Computed values

crystal  symmetry  method  theoretical bandgap [eV]
CdZn5S6  #160  HSE06  2.77
CoInO4  #14  LDA+U  0.00